At the r²SCAN level, YPd$_4$Cu$_2$Si (R-3m, #166) (+0.75% biaxial strain in the (0001) plane) shows a perpendicular strain ε$_⊥$ along the (0001) normal of -0.869 %. At the rev-vdW-DF2 level, HfW2O8 (P-3m1) (-1% biaxial strain in the (0001) plane) shows a perpendicular strain ε$_⊥$ along the (0001) normal of 2.867 %. At the r²SCAN level, Mg$_3$La$_3$Pt$_2$Pd (P-62m, #189) (+0.5% biaxial strain in the (0001) plane) shows a perpendicular strain ε$_⊥$ along the (0001) normal of -0.573 %. At the r²SCAN level, Rb2CuNiCl6 (P-3m1) (-1% biaxial strain in the (0001) plane) shows a perpendicular strain ε$_⊥$ along the (0001) normal of 0.312 %. At the r²SCAN level, V$_2$CSb (P6$_3$/mmc, #194) (+4.5% biaxial strain in the (0001) plane) shows a perpendicular strain ε$_⊥$ along the (0001) normal of -3.686 %. According to GGA-PBEsol, Mn$_2$Rh$_3$Sb (P-3m1, #164) (+1.5% biaxial strain in the (0001) plane) has a perpendicular strain ε$_⊥$ along the (0001) normal of -1.040 %. According to r²SCAN, Ba$_2$IrAu (R3m, #160) (-2.4% biaxial strain in the (0001) plane) has a perpendicular strain ε$_⊥$ along the (0001) normal of 1.075 %. At the HSE level, 3R-AgGaO$_2$ (+2.25% biaxial strain in the (0001) plane) shows a perpendicular strain ε$_⊥$ along the (0001) normal of -0.763 %. At the GGA-PBEsol level, LaCo (P63/mmc) (+1% biaxial strain in the (0001) plane) shows a perpendicular strain ε$_⊥$ along the (0001) normal of -0.657 %. According to HSE, TlGaF$_6$ (R-3, #148) (-1.5% biaxial strain in the (0001) plane) has a perpendicular strain ε$_⊥$ along the (0001) normal of 0.960 %. At the GGA-PBEsol level, GaAlPAs (P3m1, #156) (-1.5% biaxial strain in the (0001) plane) shows a perpendicular strain ε$_⊥$ along the (0001) normal of 0.716 %. According to HSE, Y6WS12 (R-3) (-0.8% biaxial strain in the (0001) plane) has a perpendicular strain ε$_⊥$ along the (0001) normal of 0.835 %. According to HSE, GaAl3SbAs3 (P3m1) (+1.2% biaxial strain in the (0001) plane) has a perpendicular strain ε$_⊥$ along the (0001) normal of -0.502 %. According to GGA-PBEsol, CoCu$_2$ (P-3m1, #164) (+1.5% biaxial strain in the (0001) plane) has a perpendicular strain ε$_⊥$ along the (0001) normal of -0.974 %. At the HSE06+D3 level, InAl$_3$S$_4$ (P6$_3$mc, #186) (+3% biaxial strain in the (0001) plane) shows a perpendicular strain ε$_⊥$ along the (0001) normal of -1.494 %. According to GGA-PBEsol, Mn3GaVSe8 (R3m) (-0.5% biaxial strain in the (0001) plane) (remark: doubtful) has a perpendicular strain ε$_⊥$ along the (0001) normal of 0.228 %. According to HSE06+D3, SnPt$_4$S$_3$Se$_7$ (P3m1, #156) (-0.75% biaxial strain in the (0001) plane) has a perpendicular strain ε$_⊥$ along the (0001) normal of 1.557 %. At the r²SCAN level, VGe$_2$ (P6$_2$22, #180) (+2% biaxial strain in the (0001) plane) shows a perpendicular strain ε$_⊥$ along the (0001) normal of -0.712 %. At the GGA-PBEsol level, Fe$_7$Cr$_6$ (R-3m, #166) (-1% biaxial strain in the (0001) plane) shows a perpendicular strain ε$_⊥$ along the (0001) normal of 0.669 %. According to r²SCAN, Mg4Pt2Ag (R-3m) (-2.4% biaxial strain in the (0001) plane) has a perpendicular strain ε$_⊥$ along the (0001) normal of 2.581 %. At the r²SCAN level, CaYZn$_2$Ga$_2$ (P-3m1, #164) (+2% biaxial strain in the (0001) plane) shows a perpendicular strain ε$_⊥$ along the (0001) normal of -1.665 %. According to GGA-PBEsol, Zn$_2$V$_3$MnO$_8$ (R-3m, #166) (+1.5% biaxial strain in the (0001) plane) has a perpendicular strain ε$_⊥$ along the (0001) normal of -1.260 %. According to r²SCAN, Ga$_2$NAs (R3m, #160) (+0.8% biaxial strain in the (0001) plane) has a perpendicular strain ε$_⊥$ along the (0001) normal of -0.412 %. At the r²SCAN level, HfNiGa (P-62m, #189) (+3% biaxial strain in the (0001) plane) shows a perpendicular strain ε$_⊥$ along the (0001) normal of -3.033 %. At the GGA-PBEsol level, Fe7Co2 (P-3m1) (+1% biaxial strain in the (0001) plane) shows a perpendicular strain ε$_⊥$ along the (0001) normal of -0.584 %. According to r²SCAN, Lu$_3$PBi$_2$ (P-3m1, #164) (-2.25% biaxial strain in the (0001) plane) has a perpendicular strain ε$_⊥$ along the (0001) normal of 1.926 %. At the GGA-PBEsol level, K2GeF6 (P-3m1) (+2.4% biaxial strain in the (0001) plane) shows a perpendicular strain ε$_⊥$ along the (0001) normal of -1.312 %. According to r2SCAN+rVV10, ScSb$_3$Se$_6$ (R-3m, #166) (+1% biaxial strain in the (0001) plane) has a perpendicular strain ε$_⊥$ along the (0001) normal of -0.895 %. According to r²SCAN, Ga$_3$AlPSb$_3$ (R3m, #160) (+1% biaxial strain in the (0001) plane) has a perpendicular strain ε$_⊥$ along the (0001) normal of -0.475 %. According to HSE06+D3, SiSe$_2$ (P-3m1, #164) (+1.5% biaxial strain in the (0001) plane) has a perpendicular strain ε$_⊥$ along the (0001) normal of -0.640 %. At the HSE level, K$_2$NaTa$_3$O$_9$ (P-3m1, #164) (-1.6% biaxial strain in the (0001) plane) shows a perpendicular strain ε$_⊥$ along the (0001) normal of 1.385 %. At the GGA-PBEsol level, Eu$_3$SnZnTe$_5$ (R3m, #160) (+3% biaxial strain in the (0001) plane) shows a perpendicular strain ε$_⊥$ along the (0001) normal of -3.230 %.